Relaxed structures from a DFT study of gaseous CrO2(OEt)2; name: diethoxodioxochromium

They can include metastable forms and fragments. An ion may have rearranged or come apart. Learned potentials proposed many of the starting structures.

The neutral form of CrO2(OEt)2 (4 C, 1 Cr, 10 H and 4 O atoms, singlet), relaxed in ωB97X-D3(BJ):
19
pbc="F F F"
Cr -0.955 1.06 -0.747
O -1.713 2.194 -0.018
O -1.225 1.065 -2.27
C 0.056 -2.12 -1.011
C -1.385 -1.679 -0.82
O -1.475 -0.455 -0.086
H 0.562 -2.225 -0.039
H 0.085 -3.093 -1.526
H 0.618 -1.393 -1.618
H -1.953 -2.423 -0.239
H -1.889 -1.542 -1.793
C 1.06 0.874 1.899
C 1.279 1.805 0.719
O 0.747 1.265 -0.494
H 1.537 1.293 2.8
H 1.5 -0.116 1.701
H -0.013 0.742 2.109
H 2.354 1.962 0.534
H 0.811 2.788 0.899

The cation of CrO2(OEt)2 (4 C, 1 Cr, 10 H and 4 O atoms, charge +1, doublet), relaxed in ωB97X-D3(BJ):
19
pbc="F F F"
Cr -0.751 -0.125 -0.009
O -2.174 0.008 0.557
O -0.37 1.122 -0.817
C 0.665 -1.004 -2.895
C 0.043 -2.082 -2.042
O -0.525 -1.577 -0.802
H 1.496 -0.499 -2.379
H 1.07 -1.474 -3.805
H -0.077 -0.255 -3.207
H 0.772 -2.838 -1.712
H -0.791 -2.596 -2.544
C -0.387 2.074 2.408
C 0.484 0.853 2.498
O 0.401 -0.095 1.521
H -0.186 2.728 3.269
H -1.454 1.801 2.422
H -0.177 2.64 1.487
H 0.375 0.261 3.453
H 1.588 1.056 2.596

The anion of CrO2(OEt)2 (4 C, 1 Cr, 10 H and 4 O atoms, charge -1, doublet), relaxed in ωB97X-D3(BJ):
19
pbc="F F F"
Cr 0.279 0.024 -1.39
O -0.616 -1.199 -1.867
O 0.397 1.272 -2.365
C 1.5 -2.293 0.8
C 2.148 -0.942 0.502
O 1.93 -0.52 -0.815
H 1.872 -3.062 0.103
H 1.718 -2.617 1.834
H 0.409 -2.221 0.674
H 3.245 -1.018 0.66
H 1.764 -0.193 1.222
C -2.006 2.301 -0.201
C -1.713 0.908 0.354
O -0.364 0.553 0.243
H -1.738 2.35 -1.268
H -3.075 2.556 -0.086
H -1.404 3.058 0.33
H -2.357 0.164 -0.161
H -1.991 0.879 1.43

The neutral form of CrO(OEt)2 (4 C, 1 Cr, 10 H and 3 O atoms, triplet), relaxed in ωB97X-D3(BJ):
18
pbc="F F F"
Cr -0.58 0.876 1.173
O -0.317 2.333 0.703
C -1.504 -0.022 -1.815
C -2.527 -0.2 -0.703
O -1.946 -0.066 0.581
H -1.974 -0.161 -2.802
H -0.691 -0.759 -1.715
H -1.067 0.99 -1.786
H -2.984 -1.204 -0.758
H -3.34 0.54 -0.808
C 2.279 -0.313 0.231
C 2.019 -0.277 1.731
O 0.656 -0.045 2.028
H 2.028 0.657 -0.232
H 3.34 -0.522 0.023
H 1.673 -1.099 -0.247
H 2.632 0.509 2.207
H 2.302 -1.241 2.19

The cation of CrO(OEt)2 (4 C, 1 Cr, 10 H and 3 O atoms, charge +1, doublet), relaxed in ωB97X-D3(BJ):
18
pbc="F F F"
Cr -0.043 0.207 -0.277
O 0.53 -1.184 -0.493
C -2.75 -1.799 -0.484
C -2.95 -0.331 -0.195
O -1.698 0.405 -0.175
H -2.284 -1.957 -1.469
H -3.732 -2.295 -0.493
H -2.136 -2.284 0.291
H -3.554 0.183 -0.959
H -3.404 -0.139 0.79
C 3.259 0.552 0.342
C 2.35 1.74 0.543
O 0.969 1.447 0.201
H 4.286 0.842 0.609
H 2.97 -0.292 0.988
H 3.265 0.221 -0.708
H 2.313 2.088 1.587
H 2.611 2.598 -0.097

The anion of CrO(OEt)2 (4 C, 1 Cr, 10 H and 3 O atoms, charge -1, quartet), relaxed in ωB97X-D3(BJ):
18
pbc="F F F"
Cr -0.291 0.672 1.363
O 0.2 2.223 1.184
C -2.045 1.468 -1.555
C -1.852 0.068 -0.971
O -1.8 0.077 0.42
H -2.067 1.447 -2.66
H -1.227 2.126 -1.219
H -2.993 1.901 -1.193
H -0.929 -0.374 -1.416
H -2.689 -0.584 -1.308
C 1.965 -1.183 0.145
C 1.993 -1.087 1.673
O 0.822 -0.575 2.216
H 1.85 -0.179 -0.3
H 2.895 -1.631 -0.25
H 1.111 -1.799 -0.183
H 2.871 -0.467 1.968
H 2.184 -2.104 2.085

The neutral form of CrO2(OEt) (2 C, 1 Cr, 5 H and 3 O atoms, doublet), relaxed in ωB97X-D3(BJ):
11
pbc="F F F"
Cr -0.889 1.844 -0.248
O -2.215 1.095 -0.587
O -0.917 3.403 -0.284
C -0.024 -1.352 -0.013
C 1.039 -0.317 0.297
O 0.577 1.019 0.153
H -0.379 -1.251 -1.041
H 0.39 -2.355 0.113
H -0.882 -1.244 0.655
H 1.901 -0.425 -0.369
H 1.398 -0.416 1.326

The cation of CrO2(OEt) (2 C, 1 Cr, 5 H and 3 O atoms, charge +1, singlet), relaxed in ωB97X-D3(BJ):
11
pbc="F F F"
Cr -0.956 1.878 0.073
O -2.046 1.081 -0.634
O -0.706 3.203 -0.641
C -0.053 -1.341 -0.03
C 0.989 -0.312 0.315
O 0.451 1.05 0.377
H -0.478 -1.171 -1.021
H 0.433 -2.32 -0.041
H -0.853 -1.377 0.714
H 1.794 -0.242 -0.419
H 1.426 -0.449 1.307

The anion of CrO2(OEt) (2 C, 1 Cr, 5 H and 3 O atoms, charge -1, triplet), relaxed in ωB97X-D3(BJ):
11
pbc="F F F"
Cr -0.976 1.835 0.043
O -0.464 2.073 -1.469
O -2.292 2.448 0.743
C 0.071 -1.322 -0.326
C 0.886 -0.303 0.471
O 0.098 0.679 1.06
H -0.436 -0.821 -1.156
H 0.715 -2.11 -0.738
H -0.684 -1.785 0.316
H 1.638 0.141 -0.205
H 1.443 -0.837 1.261
